DFT results

At the RPBE//rev-vdW-DF2 level, the surface reaction MoH2* + H* ⟶ MoH* + H2* on the Mo(111) slab (remark: this method puts whole depositions too far uphill) shows a surface reaction energy ΔE, each adsorbate in its own cell of 1.02 eV.
At the ωB97M-V//ωB97X-D3(BJ) level, the gas-phase dissociation Ti(iPr)Cl3⁺ → Ti(iPr)Cl2⁺ + Cl (remark: not checked against measurements) shows a ΔE of dissociation at 0 K of 2.80 eV.
At the rev-vdW-DF2//r²SCAN+rVV10 level, clean alpha-phase Al2O3(0001) substrate after NH3 adsorption (undissociated, 0.73 molecules/nm²) shows an adsorption energy (negative if bound) of -1.68 eV.
According to HSE06 ΔSCF on r²SCAN geometries, O_C–V_Si in 4H-SiC (space group P6_3mc, No. 186) (4H polytype, charge -2, on the Si site with 4 C at 1.88 to 1.89 Å and the C site with 4 Si at 1.88 to 1.90 Å, atom: Si with 1 O at 1.83 Å and 3 C at 1.85 to 1.87 Å, 1.8 Å from the defect) (remark: such values missed their lab check; the frozen core may make Si's shifts 10 to 20% too large) has a Si 2p XPS chemical shift vs. the equivalent site in the defect-free crystal of 0.54 eV and a Si 2p core-level shift with respect to the site-averaged pristine bulk value of 0.52 eV.